Calculated properties

Calculations on O_C–Be_C in cubic diamond (carbon) (charge +1, spin 1/2, about Cs symmetry, nucleus: O with 3 C at 1.59 to 1.61 Å and 1 Be at 1.64 Å, part of the defect, 2.73 Å from the atom with the most spin) with DD-PBE0 on HSE06 geometries yield an isotropic ¹⁷O hyperfine constant A_iso of 3.68 MHz, a ¹⁷O anisotropic HFCC A_aniso (A∥ = A_iso + 2A_aniso) of -1.28 MHz, a ¹⁷O quadrupole coupling constant of 8.24 MHz and a Voronoi atomic spin population ρ of 0.006 electrons.

With r2SCAN+rVV10, we obtain for polar orthorhombic (Pca21) Hf0.5Zr0.5O2 with Y on 12.5% of the cation sites and compensating vacancies on 3.12% of the O sites ((111) film at 0% biaxial strain, one quasi-random Hf14Zr14Y4O62 cell, uniform polarization reversal with oxygen crossing the cation planes, through Pbcm) (remark: this method missed its lab check; real films switch at far lower fields) a forward intrinsic coercive field (maximum-slope estimate from the switching path) of 21.7 MV/cm and an intrinsic coercive field for backward switching, from the steepest slope of the energy path of 29.5 MV/cm.

Calculations on the reaction Rh(hfac)(CO)2* → Rh(hfac)(CO)* + CO* on Rh(211) precovered with 10.1 H per nm² (1.78 nm² cell, hfac: hexafluoroacetylacetonate) with harmonic transition-state theory on rev-vdW-DF2 (remark: this method missed its lab check on clean surfaces' barriers; may be too fast, as any rise to the separated fragments isn't counted) yield a log10 k_fwd (s⁻¹) at 200 °C of 12.3, a log10 k_fwd (s⁻¹) at 300 °C of 12.4, a log10 k_fwd (s⁻¹) at 400 °C of 12.5 and a log10(reaction probability per collision from the gas) at 300 °C, site blocking by the layer ignored of 0.0.

With RPBE//rev-vdW-DF2, we obtain for the reaction CH2CNCH2* → CH2NCCH* + H* on Al/Cu-terminated η2-CuAl(001) (axes b < c < a) (remark: not checked against measurements) an energy of reaction with all species adsorbed separately of 0.34 eV.